Computed values

ferroelectric orthorhombic hafnium dioxide, interstitial O, charge +1, spin 1/2, about C1 symmetry, nucleus: O with 3 Hf at 2.06 to 2.16 Å, 3.38 Å from the atom with the most spin
functional: r²SCAN on HSE06 geometries
remark: this charge is never the stable one; the electron may be partly the host's own
nuclear quadrupole coupling constant of ¹⁷O: 1.76 MHz
Voronoi atomic spin population ρ: 0.030 electrons

α-quartz silicon dioxide, Zn at the Si position, charge -1, spin 1/2, about C2 symmetry, nucleus: O with 2 Si at 1.60 to 1.62 Å, 2.59 Å from the atom with the most spin, mean of 2 alike
functional: r²SCAN on HSE06 geometries
nuclear quadrupole coupling constant of ¹⁷O: -5.00 MHz
Voronoi atomic spin population ρ: 0.013 electrons